DFT results

interstitial O near the interface of SiO2 on the polar faces of 4H-SiC, 0.6 Å into the amorphous SiO2 from interface 2, the C face, (000-1), of 4H-SiC against SiO2, bonded to 1 C + 2 Si at charge +2, bonded to 2 Si at charge -2 by DFT-r2SCAN (remark: one site in one model; one charge is only metastable; its depth differs with its charge; the same calculation in HSE06 missed its lab check) -> trap energy ET − EV for the +2/0 transition, with EV of 4H-SiC -0.54 eV
interstitial O near the interface of Al2O3 on 4H-SiC(0001), 0.4 Å into the amorphous Al2O3 from interface 2, the C face, (000-1), of 4H-SiC against Al2O3, bonded to 1 C + 2 Si at charge +2, bonded to 1 Al + 1 C at charge -2 by HISS (remark: one site in one model; one charge is only metastable; the same calculation in HSE06 missed its lab check) -> trap energy ET − EV for the +1/0 transition, with EV of 4H-SiC -0.38 eV